Computed values

Within r²SCAN, orthorhombic CrBON [No. 26] (at T = 300 K) is found to have a median heat-carrier speed in the least thermally conductive direction of 3.2 km s⁻¹ and a median relaxation time of heat-carrying phonons along the lowest-κ direction of 5.8 ps.